Compound; Case; Theory; Remark; Momentum-transfer cross section (at 100 eV) [Å²]; Momentum-transfer cross section (at 300 eV) [Å²]; Momentum-transfer cross section (at 1000 eV) [Å²]; Momentum-transfer cross section (at 3000 eV) [Å²]
an isolated pair of neutral Al and As atoms; lowest electronic state found, classical scattering by the repulsive part of the potential, by centre-of-mass energy; scalar-relativistic LDA; not checked against measurements; 3.12; 1.82; 0.921; 0.424